| Formula | Case | Functional | Remark | Electrostatic potential discontinuity Δφ(s = 0.3 Å), upper vacuum minus lower [V] | Electrostatic potential discontinuity Δφ(s = 0.6 Å), upper vacuum minus lower [V] | Electrostatic potential discontinuity Δφ(s = 0.9 Å), upper vacuum minus lower [V] | Electrostatic potential discontinuity Δφ(s = 1.21 Å), upper vacuum minus lower [V] | Electrostatic potential discontinuity Δφ(s = 1.52 Å), upper vacuum minus lower [V] | Electrostatic potential discontinuity Δφ(s = 1.86 Å), upper vacuum minus lower [V] |
|---|---|---|---|---|---|---|---|---|---|
| In$_{2}$SSe$_{2}$ monolayer, α-In$_{2}$Se$_{3}$ structure, selenium-indium-sulfur-indium-selenium from the bottom | coherent P → −P switching at fixed lattice parameters, from the state with the 4-fold metal below and 6-fold above, s the all-atom path length | r2SCAN+rVV10 | not checked against measurements | -1.49 | -1.43 | -1.33 | -1.16 | -0.95 | -0.70 |